First-principles data

| compound | space group | case | method | result |
|---|---|---|---|---|
| Co$_{2}$Cu$_{3}$ | R$\bar{3}$m | +1% biaxial strain in the (0001) plane | MEAM (force field) | atomic volume 11.8 Å³/atom |
| MnFeNi$_{2}$ | P4mm | - | GGA-PBE | mean density of states in a window of roughly ±0.2 eV centred on E$_{F}$ 1.376 states/eV per atom; average v$_{F}$ 2.053 10⁵ m/s; spin polarization P close to the Fermi level 28.82 %; maximum spin magnetic moment on a single atom 2.261 μ_B |
| gamma-cobalt(II) orthosilicate | - | +1% biaxial strain in the (001) plane, other dimensions held | PET-OMat-S (machine-learned potential) | strain energy E$_{s}$ 2.525 meV atom⁻¹; direction-averaged in-plane stress σ$_{ip}$ (positive for tension) 3.963 GPa |
| TaNbMo$_{2}$ | C2/m | - | GGA-PBE | mean density of states in a window of roughly ±0.2 eV centred on E$_{F}$ 0.656 states/eV per atom; average v$_{F}$ 6.631 10⁵ m/s |